Formula; Space group; Case; Theory; Remark; Result
spinel In₅AgS₈; -; holes; HSE06 with spin–orbit coupling; -; "(PF/τ)_max (300 K) 41 ×10¹⁰ W/(m K² s); (PF/τ)_max (600 K) 50 ×10¹⁰ W/(m K² s); (PF/τ)_max (900 K) 54 ×10¹⁰ W/(m K² s)"
Ag2BeSiS4; I-4; electrons; HSE06 with spin–orbit coupling; -; "highest power factor normalised by the relaxation time at 300 K with a Seebeck coefficient of magnitude no less than 100 microvolts per K 2.2 ×10¹⁰ W/(m K² s); highest power factor normalised by the relaxation time at 600 K with a Seebeck coefficient of magnitude no less than 100 microvolts per K 11 ×10¹⁰ W/(m K² s); highest power factor normalised by the relaxation time at 900 K with a Seebeck coefficient of magnitude no less than 100 microvolts per K 33 ×10¹⁰ W/(m K² s)"
Ga₂ZnSe₄; P4̄2m; electrons; r2SCAN with spin–orbit coupling; -; "highest power factor normalised by the relaxation time at 300 K with a Seebeck coefficient of magnitude no less than 100 microvolts per K 1.6 ×10¹⁰ W/(m K² s); highest power factor normalised by the relaxation time at 600 K with a Seebeck coefficient of magnitude no less than 100 microvolts per K 10 ×10¹⁰ W/(m K² s); highest power factor normalised by the relaxation time at 900 K with a Seebeck coefficient of magnitude no less than 100 microvolts per K 27 ×10¹⁰ W/(m K² s)"
CsDyS2; P63/mmc; holes; r2SCAN with spin–orbit coupling; -; "(PF/τ)_max (300 K) 7.8 ×10¹⁰ W/(m K² s); (PF/τ)_max (600 K) 21 ×10¹⁰ W/(m K² s); (PF/τ)_max (900 K) 37 ×10¹⁰ W/(m K² s)"
SiTeS; P21/c; electrons; HSE06 with spin–orbit coupling; -; "(PF/τ)_max (300 K) 16 ×10¹⁰ W/(m K² s); (PF/τ)_max (600 K) 34 ×10¹⁰ W/(m K² s); (PF/τ)_max (900 K) 51 ×10¹⁰ W/(m K² s)"
Al2SbAs; P-4m2; holes; HSE06 with spin–orbit coupling; -; "highest power factor normalised by the relaxation time at 300 K with a Seebeck coefficient of magnitude no less than 100 microvolts per K 5.7 ×10¹⁰ W/(m K² s); highest power factor normalised by the relaxation time at 600 K with a Seebeck coefficient of magnitude no less than 100 microvolts per K 23 ×10¹⁰ W/(m K² s)"
BaSrSn; Pnma; electrons; HSE06 with spin–orbit coupling; -; "(PF/τ)_max (300 K) 6.2 ×10¹⁰ W/(m K² s); (PF/τ)_max (600 K) 18 ×10¹⁰ W/(m K² s); (PF/τ)_max (900 K) 31 ×10¹⁰ W/(m K² s)"
RhAgS₂; R3̄m; electrons; HSE06 with spin–orbit coupling; -; "(PF/τ)_max (300 K) 15 ×10¹⁰ W/(m K² s); (PF/τ)_max (600 K) 42 ×10¹⁰ W/(m K² s); (PF/τ)_max (900 K) 86 ×10¹⁰ W/(m K² s)"
hexagonal-diamond Ge; P63/mmc; electrons; r2SCAN with spin–orbit coupling; The undoped crystal's own electrons and holes change the coefficient by 10 μV/K or more up to 10¹⁸ per cm³ at 300 K, up to 10¹⁹ at 600 K and up to 10¹⁹ at 900 K, and the second set's often at heavier doping and lower temperature too. Those values hang on the gap, and on giving electrons and holes the same relaxation time. r2SCAN can close a real gap. HSE06 gives these bands a gap of 0.29 eV; highest power factor normalised by the relaxation time at 300 K with a Seebeck coefficient of magnitude no less than 100 microvolts per K 2.6 ×10¹⁰ W/(m K² s)
trirutile-type Ta₂MgO₆; -; holes; HSE06 with spin–orbit coupling; -; "(PF/τ)_max (300 K) 5.7 ×10¹⁰ W/(m K² s); (PF/τ)_max (600 K) 15 ×10¹⁰ W/(m K² s); (PF/τ)_max (900 K) 25 ×10¹⁰ W/(m K² s)"
ZrBa₆O₈; Fm3̄m; electrons; r2SCAN with spin–orbit coupling; -; highest power factor normalised by the relaxation time at 300 K with a Seebeck coefficient of magnitude no less than 100 microvolts per K 6.1 ×10¹⁰ W/(m K² s)
CaTe₂; I4/mcm; electrons; r2SCAN with spin–orbit coupling; The undoped crystal's own electrons and holes change the coefficient by 10 μV/K or more up to 10¹⁸ per cm³ at 300 K, up to 10¹⁹ at 600 K and up to 10²⁰ at 900 K, and the second set's often at heavier doping and lower temperature too. Those values hang on the gap, and on giving electrons and holes the same relaxation time. r2SCAN usually makes a gap too narrow. HSE06 gives these bands a gap of 0.58 eV; "(PF/τ)_max (300 K) 68 ×10¹⁰ W/(m K² s); (PF/τ)_max (600 K) 150 ×10¹⁰ W/(m K² s); (PF/τ)_max (900 K) 190 ×10¹⁰ W/(m K² s)"
Mg₂SiO₄; Cmc2₁; electrons; r2SCAN with spin–orbit coupling; -; "(PF/τ)_max (300 K) 2.6 ×10¹⁰ W/(m K² s); (PF/τ)_max (600 K) 7.2 ×10¹⁰ W/(m K² s); (PF/τ)_max (900 K) 13 ×10¹⁰ W/(m K² s)"
Mg₃LaSb₃; R3̄; electrons; r2SCAN with spin–orbit coupling; The undoped crystal's own electrons and holes change the coefficient by 10 μV/K or more up to 10¹⁸ per cm³ at 900 K, and the second set's often at heavier doping and lower temperature too. Those values hang on the gap, and on giving electrons and holes the same relaxation time. r2SCAN usually makes a gap too narrow. HSE06 gives these bands a gap of 0.97 eV; "(PF/τ)_max (300 K) 27 ×10¹⁰ W/(m K² s); (PF/τ)_max (600 K) 43 ×10¹⁰ W/(m K² s); (PF/τ)_max (900 K) 56 ×10¹⁰ W/(m K² s)"
Ca₃GeN₃; R3̄; holes; HSE06 with spin–orbit coupling; -; "(PF/τ)_max (300 K) 13 ×10¹⁰ W/(m K² s); (PF/τ)_max (600 K) 27 ×10¹⁰ W/(m K² s); (PF/τ)_max (900 K) 33 ×10¹⁰ W/(m K² s)"
antifluorite Rb₂O; Fm3̄m; holes; r2SCAN with spin–orbit coupling; -; "(PF/τ)_max (300 K) 38 ×10¹⁰ W/(m K² s); (PF/τ)_max (600 K) 54 ×10¹⁰ W/(m K² s); (PF/τ)_max (900 K) 58 ×10¹⁰ W/(m K² s)"
TaIrSi; Pnma; holes; HSE06 with spin–orbit coupling; -; "(PF/τ)_max (300 K) 0.0024 ×10¹⁰ W/(m K² s); (PF/τ)_max (600 K) 0.0043 ×10¹⁰ W/(m K² s); (PF/τ)_max (900 K) 0.013 ×10¹⁰ W/(m K² s)"
DyPt3B; P4mm; electrons; HSE06 hybrid DFT; -; "(PF/τ)_max (300 K) 0.051 ×10¹⁰ W/(m K² s); (PF/τ)_max (600 K) 0.10 ×10¹⁰ W/(m K² s); (PF/τ)_max (900 K) 0.17 ×10¹⁰ W/(m K² s)"
MgCu₂S₂; P3̄m1; electrons; r2SCAN with spin–orbit coupling; -; highest power factor normalised by the relaxation time at 600 K with a Seebeck coefficient of magnitude no less than 100 microvolts per K 5.0 ×10¹⁰ W/(m K² s)
Ag₂B₂Se₃S; C2; electrons; HSE06 with spin–orbit coupling; -; "(PF/τ)_max (300 K) 4.6 ×10¹⁰ W/(m K² s); (PF/τ)_max (600 K) 19 ×10¹⁰ W/(m K² s); (PF/τ)_max (900 K) 40 ×10¹⁰ W/(m K² s)"
La2HfN2Se2; I4/mmm; holes; HSE06 with spin–orbit coupling; -; highest power factor normalised by the relaxation time at 300 K with a Seebeck coefficient of magnitude no less than 100 microvolts per K 3.2 ×10¹⁰ W/(m K² s)
NbLaBa₂O₆; C2/m; electrons; r2SCAN with spin–orbit coupling; -; "(PF/τ)_max (300 K) 18 ×10¹⁰ W/(m K² s); (PF/τ)_max (600 K) 49 ×10¹⁰ W/(m K² s); (PF/τ)_max (900 K) 74 ×10¹⁰ W/(m K² s)"
Ba4BiPO; I4mm; holes; HSE06 with spin–orbit coupling; -; "(PF/τ)_max (300 K) 3.2 ×10¹⁰ W/(m K² s); (PF/τ)_max (600 K) 8.0 ×10¹⁰ W/(m K² s); (PF/τ)_max (900 K) 12 ×10¹⁰ W/(m K² s)"
In₄MgCaS₈; R3m; electrons; r2SCAN with spin–orbit coupling; -; "(PF/τ)_max (300 K) 1.5 ×10¹⁰ W/(m K² s); (PF/τ)_max (600 K) 4.2 ×10¹⁰ W/(m K² s); (PF/τ)_max (900 K) 7.5 ×10¹⁰ W/(m K² s)"